First-principles data

gaseous Ni(OH)⁻, triplet, anion of: hydroxonickel; r²SCAN-D4//ωB97X-D3(BJ) (remark: the singlet is spin-contaminated, so the true gap is probably about twice this; a ground state's spin is unsure); electronic energy of the singlet relative to the triplet: 0.26 eV
gaseous WClBr3, name: tribromochlorotungsten; ωB97M-V//ωB97X-D3(BJ) (remark: the singlet is spin-contaminated, so the true gap is probably about twice this); electronic energy of the singlet relative to the triplet: 0.31 eV
gaseous IrHCl⁻, triplet, anion of: chlorohydridoiridium; r²SCAN-D4//ωB97X-D3(BJ) (remark: the singlet is spin-contaminated, so the true gap is probably about twice this); electronic energy of the singlet relative to the triplet: 0.42 eV
gaseous RhOCl2⁻, triplet, anion of: dichlorooxorhodium; r²SCAN-D4//ωB97X-D3(BJ) (remark: the singlet is spin-contaminated, so the true gap is probably about twice this); electronic energy of the singlet relative to the triplet: 0.26 eV
gaseous Mo(NMe2)3⁺, triplet, cation of: tris(dimethylamido)molybdenum; ωB97M-V//ωB97X-D3(BJ) (remark: a ground state's spin is unsure); electronic energy of the singlet relative to the triplet: 0.08 eV
gaseous MoF2(NH2)⁺, triplet, cation of: amidodifluoromolybdenum; PBE0-D3(BJ)//ωB97X-D3(BJ) (remark: the singlet is spin-contaminated, so the true gap is probably about twice this); electronic energy of the singlet relative to the triplet: 0.32 eV
gaseous MoO2H⁻, triplet, anion of: hydridodioxomolybdenum; ωB97M-V//ωB97X-D3(BJ) (remark: the singlet is spin-contaminated, so the true gap is probably about twice this); electronic energy of the singlet relative to the triplet: 0.23 eV
gaseous Zr(SH)2, name: bis(sulfanyl)zirconium; r²SCAN-D4//ωB97X-D3(BJ) (remark: the singlet is spin-contaminated, so the true gap may differ much; a ground state's spin is unsure); electronic energy of the singlet relative to the triplet: 0.14 eV
gaseous Mo(NtBu)2H⁻, triplet, anion of: bis(tert-butylimido)hydridomolybdenum; B2GP-PLYP-D3(BJ)//ωB97X-D3(BJ) (remark: the singlet is spin-contaminated, so the true gap may differ much; a ground state's spin is unsure); electronic energy of the singlet relative to the triplet: 0.08 eV
gaseous V(OH)2⁻, triplet, anion of: dihydroxovanadium; PBE0-D3(BJ)//ωB97X-D3(BJ) (remark: the singlet is spin-contaminated, so the true gap is probably about twice this; a ground state's spin is unsure); electronic energy of the singlet relative to the triplet: 0.46 eV
gaseous Te(tBu)⁺, triplet, cation of: (tert-butyl)tellurium; r²SCAN-D4//ωB97X-D3(BJ) (remark: the singlet is spin-contaminated, so the true gap is probably about twice this); electronic energy of the singlet relative to the triplet: 0.34 eV
gaseous Sn(hmds)⁻, triplet, anion of: (bis(trimethylsilyl)amido)tin; B2GP-PLYP-D3(BJ)//ωB97X-D3(BJ) (remark: the singlet is spin-contaminated, so the true gap is probably about twice this); electronic energy of the singlet relative to the triplet: 0.22 eV
gaseous MoF2Cl3⁻, triplet, anion of: trichlorodifluoromolybdenum; B2GP-PLYP-D3(BJ)//ωB97X-D3(BJ) (remark: the singlet is spin-contaminated, so the true gap is probably about twice this); electronic energy of the singlet relative to the triplet: 0.35 eV
gaseous ReOF2⁺, triplet, cation of: difluorooxorhenium; ωB97M-V//ωB97X-D3(BJ) (remark: the singlet is spin-contaminated, so the true gap may differ much; a ground state's spin is unsure); electronic energy of the singlet relative to the triplet: 0.07 eV
gaseous RhBr2⁺, triplet, cation of: rhodium dibromide; ωB97M-V//ωB97X-D3(BJ) (remark: the singlet is spin-contaminated, so the true gap is probably about twice this; a ground state's spin is unsure); electronic energy of the singlet relative to the triplet: 0.20 eV
gaseous Zr(OH)⁻, triplet, anion of: hydroxozirconium; PBE0-D3(BJ)//ωB97X-D3(BJ) (remark: the singlet is spin-contaminated, so the true gap is probably about twice this); electronic energy of the singlet relative to the triplet: 0.23 eV
gaseous NFBr⁻, triplet, in loosely held pieces, anion of: bromofluoronitrogen; r²SCAN-D4//ωB97X-D3(BJ); electronic energy of the singlet relative to the triplet: 0.47 eV
gaseous WSCl3⁻, triplet, anion of: trichlorosulfidotungsten; PBE0-D3(BJ)//ωB97X-D3(BJ) (remark: the singlet is spin-contaminated, so the true gap is probably about twice this); electronic energy of the singlet relative to the triplet: 0.27 eV
gaseous IrF, name: iridium monofluoride; PBE0-D3(BJ)//ωB97X-D3(BJ) (remark: the singlet is spin-contaminated, so the true gap is probably about twice this); electronic energy of the singlet relative to the triplet: 0.31 eV
gaseous Ni(OAc)2, name: bis(acetato)nickel; B2GP-PLYP-D3(BJ)//ωB97X-D3(BJ) (remark: the singlet is spin-contaminated, so the true gap may differ much; a ground state's spin is unsure); electronic energy of the singlet relative to the triplet: 0.22 eV
gaseous RhCl(OH)⁺, triplet, cation of: chloro(hydroxo)rhodium; PBE0-D3(BJ)//ωB97X-D3(BJ) (remark: the singlet is spin-contaminated, so the true gap may differ much); electronic energy of the singlet relative to the triplet: 0.17 eV
gaseous NiCp(OH), name: (cyclopentadienyl)(hydroxo)nickel; r²SCAN-D4//ωB97X-D3(BJ) (remark: the singlet is spin-contaminated, so the true gap is probably about twice this); electronic energy of the singlet relative to the triplet: 0.38 eV
gaseous ZrF(NH2), name: amidofluorozirconium; ωB97M-V//ωB97X-D3(BJ) (remark: the singlet is spin-contaminated, so the true gap may differ much; a ground state's spin is unsure); electronic energy of the singlet relative to the triplet: 0.00 eV
gaseous MoH(CO)2⁻, triplet, anion of: dicarbonylhydridomolybdenum; PBE0-D3(BJ)//ωB97X-D3(BJ) (remark: a ground state's spin is unsure); electronic energy of the singlet relative to the triplet: 0.06 eV
gaseous NiOCl⁻, triplet, anion of: chlorooxonickel; ωB97M-V//ωB97X-D3(BJ) (remark: the singlet is spin-contaminated, so the true gap is probably about twice this); electronic energy of the singlet relative to the triplet: 0.51 eV
gaseous PtOCl⁺, triplet, cation of: chlorooxoplatinum; r²SCAN-D4//ωB97X-D3(BJ) (remark: the singlet is spin-contaminated, so the true gap is probably about twice this); electronic energy of the singlet relative to the triplet: 0.21 eV
gaseous V(OiPr)2⁻, triplet, anion of: diisopropoxovanadium; B2GP-PLYP-D3(BJ)//ωB97X-D3(BJ) (remark: the singlet is spin-contaminated, so the true gap is probably about twice this; spin-contaminated); electronic energy of the singlet relative to the triplet: 0.17 eV
gaseous NiO(OH)⁻, triplet, anion of: hydroxooxonickel; B2GP-PLYP-D3(BJ)//ωB97X-D3(BJ) (remark: the singlet is spin-contaminated, so the true gap is probably about twice this); electronic energy of the singlet relative to the triplet: 0.53 eV
gaseous TeBr⁺, triplet, cation of: tellurium monobromide; B2GP-PLYP-D3(BJ)//ωB97X-D3(BJ) (remark: the singlet is spin-contaminated, so the true gap is probably about twice this); electronic energy of the singlet relative to the triplet: 0.31 eV
gaseous As(OMe), name: methoxoarsenic; r²SCAN-D4//ωB97X-D3(BJ) (remark: the singlet is spin-contaminated, so the true gap is probably about twice this); electronic energy of the singlet relative to the triplet: 0.27 eV
gaseous Si(NiPr2)⁻, triplet, anion of: (diisopropylamido)silicon; ωB97M-V//ωB97X-D3(BJ) (remark: the singlet is spin-contaminated, so the true gap may differ much; a ground state's spin is unsure; more diffuse functions might bind the anion more); electronic energy of the singlet relative to the triplet: 0.00 eV
gaseous W(O)H2, name: dihydridooxotungsten; ωB97M-V//ωB97X-D3(BJ) (remark: the singlet is spin-contaminated, so the true gap is probably about twice this); electronic energy of the singlet relative to the triplet: 0.30 eV